Calculated properties

Calculations on the reaction [C3H7O]* + HfCp(NMe2)3 → NMe2* + [C3H7O]Hf(C5H5)(NMe2)2 (HfCp(NMe2)3 = (cyclopentadienyl)tris(dimethylamido)hafnium) at a full inhibitor layer of isopropanol (bound by iPrOH → C3H7O* + ½ H2; 3.8 per nm²) on bare Ru(0001) (1.57 nm² cell, gas at 10 Pa) with transition-state theory on r2SCAN+rVV10 (remark: not checked against measurements; an unconfirmed saddle; the separated products may be too high; with estimated vibrations) yield a log10(r_net / s⁻¹) per site at 150 °C, competing reactions neglected of -19.5, a log10(r_net / s⁻¹) per site at 250 °C, competing reactions neglected of -17.1 and a log10(r_net / s⁻¹) per site at 350 °C, competing reactions neglected of -15.5.
With transition-state theory on r2SCAN+rVV10, we obtain for the reaction Ru(cymene)(chd) → Ru(cymene)* + chd (Ru(cymene)(chd) = (1,3-cyclohexadiene)(p-cymene)ruthenium) on methylated amorphous SiO₂ as a model for SiOCH, with 2.8 Si–CH₃ nm⁻² and 1.4 OH nm⁻² (at a gas pressure of 10 Pa, in a 1.45 nm² simulation cell) (remark: this method missed its lab check on sticking probabilities; a higher saddle may lie on the way; a lower path may exist; an upper limit; one patch of a glass that a learned potential made; the slab may have a lower form; with estimated vibrations) a log10(r_net / s⁻¹) per site at 150 °C, competing reactions neglected of -37.4, a log10(r_net / s⁻¹) per site at 250 °C, competing reactions neglected of -30.9, a log10(r_net / s⁻¹) per site at 350 °C, competing reactions neglected of -26.4 and a log10(r_net / s⁻¹) per site at 450 °C, competing reactions neglected of -23.2.
With transition-state theory on rev-vdW-DF2//r2SCAN+rVV10, we obtain for the reaction O-[C3H9Si]* + MoO2Cl2 → O-MoOCl2(O[C3H9Si])* at a full inhibitor layer of (dimethylamino)trimethylsilane (bound by SiMe3(NMe2) + H* → SiC3H9* + C2H7N; 3.9 per nm²) on amorphous Ta₂O₅ with 4.7×10¹⁴ OH/cm² (at a gas pressure of 10 Pa, in a 1.27 nm² simulation cell) (remark: not checked against measurements; one patch of a glass that a learned potential made; the product can fall back, so it assumes a further step that takes 1 s; the slab has a lower form; with estimated vibrations) a log10(r_net / s⁻¹) per site at 250 °C, competing reactions neglected of -22.2, a log10(r_net / s⁻¹) per site at 400 °C, competing reactions neglected of -19.3 and a log10(r_net / s⁻¹) per site at 550 °C, competing reactions neglected of -18.4.
Calculations on the reaction [C4H7O]* + MoOCl4 → Cl* + [C4H7O]MoOCl3* at a full inhibitor layer of butanal (bound by butanal → C4H7O* + ½ H2; 5.6 per nm²) on clean TiN(100) (at a gas pressure of 10 Pa, in a 1.78 nm² simulation cell) with transition-state theory on r2SCAN+rVV10 (remark: not checked against measurements; each molecule is taken to wait as the bound ion; no saddle was found; the adsorbed precursor is ionized, so this holds only at about one per cell; the product can fall back, so it assumes a further step that takes 1 s; the products lie above the transition state; with estimated vibrations) yield a log10(r_net / s⁻¹) per site at 250 °C, competing reactions neglected of -5.9, a log10(r_net / s⁻¹) per site at 400 °C, competing reactions neglected of -6.0 and a log10(r_net / s⁻¹) per site at 550 °C, competing reactions neglected of -7.6.
Calculations on the reaction N-H* + Ru(EtCp)(dmpd) → N-Ru(EtCp)* + Hdmpd (Ru(EtCp)(dmpd) = (2,4-dimethylpentadienyl)(ethylcyclopentadienyl)ruthenium) at a full inhibitor layer of butanal (bound by butanal → C4H8O*; 0.9 per nm²) on amorphous Si3N4 with 4.3 NH2 and 4.3 NH per nm² (1.16 nm² cell, gas at 10 Pa) with transition-state theory on rev-vdW-DF2//r2SCAN+rVV10 (remark: not checked against measurements; crowded by its periodic images; from a constrained structure, not a true saddle; its edge-sharing tetrahedra may be unusually reactive; one patch of a glass that a learned potential made; the slab has a lower form; with estimated vibrations) yield a log10(r_net / s⁻¹) per site at 150 °C, competing reactions neglected of -8.4, a log10(r_net / s⁻¹) per site at 250 °C, competing reactions neglected of -6.9 and a log10(r_net / s⁻¹) per site at 350 °C, competing reactions neglected of -5.9.
With transition-state theory on r2SCAN+rVV10, we obtain for the reaction MoOCl4 → MoOCl3* + Cl* on amorphous Al₂O₃ with 7.2×10¹⁴ OH/cm² (at a gas pressure of 10 Pa, in a 1.11 nm² simulation cell) (remark: this method missed its lab check on sticking probabilities; includes a surface proton's move; one patch of a glass that a learned potential made; the product can fall back, so it assumes a further step that takes 1 s; the saddle may be that of another motion; the slab has a lower form; with estimated vibrations) a log10(r_net / s⁻¹) per site at 150 °C, competing reactions neglected of -1.8, a log10(r_net / s⁻¹) per site at 250 °C, competing reactions neglected of -1.2, a log10(r_net / s⁻¹) per site at 350 °C, competing reactions neglected of -2.7 and a log10(r_net / s⁻¹) per site at 450 °C, competing reactions neglected of -4.2.
With transition-state theory on rev-vdW-DF2//r2SCAN+rVV10, we obtain for the reaction HfI4 → HfI3* + I* at a full inhibitor layer of trimethoxy(propyl)silane (bound by Si(nPr)(OMe)3 → SiC5H13O2* + CH2O* + ½ H2; 2.0 per nm²), less one molecule per cell, on clean W(110) (at a gas pressure of 10 Pa, in a 1.48 nm² simulation cell) (remark: not checked against measurements; its electronic state is in doubt; the product can fall back, so it assumes a further step that takes 1 s; the reference layer relaxed to a lower form; with estimated vibrations) a log10(r_net / s⁻¹) per site at 150 °C, competing reactions neglected of -3.3, a log10(r_net / s⁻¹) per site at 250 °C, competing reactions neglected of -2.5 and a log10(r_net / s⁻¹) per site at 350 °C, competing reactions neglected of -2.0.
With transition-state theory on optB88-vdW//r2SCAN+rVV10, we obtain for the reaction O-H* + Hf(OtBu)4 → O-Hf(OtBu)3* + tBuOH (Hf(OtBu)4 = tetrakis(tert-butoxo)hafnium) at a full inhibitor layer of butylphosphonic acid (bound by BuPO3H2 + OH* → PC4H10O3* + H2O; 3.3 per nm²) on amorphous HfO₂ with 6.7×10¹⁴ OH/cm² (at a gas pressure of 10 Pa, in a 1.19 nm² simulation cell) (remark: not checked against measurements; crowded by its periodic images; from a constrained structure, not a true saddle; one patch of a glass that a learned potential made; other bonds change too; the final products' energy is unknown; with estimated vibrations) a log10(r_net / s⁻¹) per site at 150 °C, competing reactions neglected of -76.3, a log10(r_net / s⁻¹) per site at 250 °C, competing reactions neglected of -63.3 and a log10(r_net / s⁻¹) per site at 350 °C, competing reactions neglected of -54.4.
With transition-state theory on rev-vdW-DF2//r2SCAN+rVV10, we obtain for the reaction [C4H9S]* + Hf(NMe2)4 → NMe2* + [C4H9S]Hf(NMe2)3 (Hf(NMe2)4 = tetrakis(dimethylamido)hafnium) at a full inhibitor layer of butanethiol (bound by BuSH + OH* → C4H9S* + H2O; 2.7 per nm²) on amorphous TiO2 with 4.1 OH per nm² (1.46 nm² cell, gas at 10 Pa) (remark: not checked against measurements; no saddle was found; one patch of a glass that a learned potential made; the adsorbed product is only the whole precursor, with a bridging ligand; the products lie above the transition state; with estimated vibrations) a log10(r_net / s⁻¹) per site at 150 °C, competing reactions neglected of 1.7, a log10(r_net / s⁻¹) per site at 250 °C, competing reactions neglected of 2.0 and a log10(r_net / s⁻¹) per site at 350 °C, competing reactions neglected of 2.2.
Calculations on the reaction MoCl5 → MoCl4* + Cl* at a full inhibitor layer of acetylacetone (enol) (bound by Hacac → C5H7O2* + ½ H2; 3.3 per nm²) on clean Mo(110) (at a gas pressure of 10 Pa, in a 1.54 nm² simulation cell) with transition-state theory on optB88-vdW//r2SCAN+rVV10 (remark: not checked against measurements; a product has no bond to the surface, and might desorb; each molecule is taken to wait as the bound ion; from a constrained structure, not a true saddle; the adsorbed precursor is ionized, so this holds only at about one per cell; the product can fall back, so it assumes a further step that takes 1 s; the top may be a constrained point on the way into the layer; with estimated vibrations) yield a log10(r_net / s⁻¹) per site at 250 °C, competing reactions neglected of -6.7, a log10(r_net / s⁻¹) per site at 400 °C, competing reactions neglected of -6.6 and a log10(r_net / s⁻¹) per site at 550 °C, competing reactions neglected of -7.9.
Calculations on the reaction Ru(tmm)(CO)3 → Ru(tmm)(CO)2* + CO* (Ru(tmm)(CO)3 = tricarbonyl(trimethylenemethane)ruthenium) at a full inhibitor layer of hexanethiol (bound by HexSH → C6H13S* + ½ H2; 6.1 per nm²), less one molecule per cell, on bare Cu(111) (1.48 nm² cell, gas at 10 Pa) with transition-state theory on rev-vdW-DF2//r2SCAN+rVV10 (remark: not checked against measurements; an unconfirmed saddle; the inhibitors move aside, over an unknown barrier; the product can fall back, so it assumes a further step that takes 1 s; with estimated vibrations) yield a log10(r_net / s⁻¹) per site at 150 °C, competing reactions neglected of -43.8, a log10(r_net / s⁻¹) per site at 250 °C, competing reactions neglected of -38.0 and a log10(r_net / s⁻¹) per site at 350 °C, competing reactions neglected of -34.0.
Calculations on the reaction Si-H* + SnCl4 → Si-Cl* + SnHCl3 on dimerized Si(100)-(2×1) surface saturated with one H atom per dimer atom (at a gas pressure of 10 Pa, in a 1.18 nm² simulation cell) with transition-state theory on optB88-vdW//r2SCAN+rVV10 (remark: r2SCAN+rVV10 missed its lab check on sticking probabilities) yield a log10(r_net / s⁻¹) per site at 150 °C, competing reactions neglected of -5.3, a log10(r_net / s⁻¹) per site at 250 °C, competing reactions neglected of -4.3, a log10(r_net / s⁻¹) per site at 350 °C, competing reactions neglected of -3.5 and a log10(r_net / s⁻¹) per site at 450 °C, competing reactions neglected of -3.0.